First-principles data

| formula | space group | case | functional | remark | result |
|---|---|---|---|---|---|
| Ag2CuAl2 | Imm2 | (010) surface, 3.8 Å film | LDA | - | calculated electronic band gap 0.00 eV |
| (1 0 1)-oriented Ag2Au4Ca surface | I4/mmm | 12.8 Å film | GGA-PBEsol | - | surface energy per unit area 1.04 J m⁻² |
| AlTi4SiC2 | P-6m2 | - | GGA-PBEsol | - | DOS within ~0.2 eV of EF 0.384 states/eV per atom; Hill-averaged shear modulus GH 123.9 GPa; Hill-averaged Young's modulus 295.2 GPa; stiffness matrix element C11 316.6 GPa; stiffness matrix element C12 71.42 GPa; stiffness matrix element C13 87.93 GPa |
| Mn2Fe2PtNi11 | P2/m | Ru substituting for Fe, 1 in 4 | GGA-PBEsol | - | lattice parameter along the a axis 5.024 Å; unit cell dimension b 3.544 Å; c 10.05 Å; mean dopant–neighbour distance over the 12 closest atoms 2.532 Å; ΔV/V (per-atom volumes) 0.886 % |
| Rb4Au2SbBi | Amm2 | Mn incorporated on the Au sublattice, 1 in 8 | GGA-PBEsol | - | substitution energy 1.83 eV |
| AlMnTe4 | P2/m | atomically thin sheet, 2 layers | rev-vdW-DF2 | - | spin polarization near the Fermi level 4.07 %; maximum atom-resolved spin moment 2.914 μ_B |
| Y4CS3 | I4/mmm | I incorporated on the S sublattice (site 1 of 2), 1 in 12 | r²SCAN+SOC | - | substitution energy 3.73 eV |
| Pd3Ta2 | I4/mmm | W incorporated on the Ta sublattice, 1 in 10 | r²SCAN+SOC | - | DOS within ~0.4 eV of EF 0.654 states/eV per atom |
| (10-10)-oriented OsZrAs surface | P-62m | 22.7 Å film | rev-vdW-DF2 | doubtful: it includes the strain energy of another functional's geometry | surface energy per unit area 2.22 J m⁻² |
| SnLu2Cl2 | P-3m1 | atomically thin sheet, 2 layers | HSE06+D3(BJ) | - | workfunction 3.39 eV |
| (0 0 1)-oriented AlGa3Zr3 surface | C2/m | 12.6 Å film | PET-MAD-S 1.6 (machine-learned potential) | - | surface energy per unit area 1.97 J m⁻² |
| Ga2AgSc2 | C2/m | - | GGA-PBEsol | - | DOS within ~0.4 eV of EF 0.669 states/eV per atom |
| TaZr2HfS8 | C2/m | Se incorporated on the S sublattice (site 3 of 4), 1 in 16 | HSE06+D3(BJ) | - | DOS within ~0.4 eV of EF 0.214 states/eV per atom |
| MoHfO4 | I4_1/amd | - | GGA-PBEsol | - | heat of formation -2.58 eV atom⁻¹ |
| MnCrY2O6 | P2_1/c | neutral Y vacancy defect, 40-atom cell, from the pure elements | GGA-PBEsol | not the ground state | formation energy E_f 6.64 eV |
| In4CuMn3 | I4/mmm | - | GGA-PBEsol | not the ground state | volume per atom 16.5 Å³ per atom |